Computed values

InAl5As5Sb (Cm) by TASK (remark: doubtful) → effective mass of electrons 0.32 m_e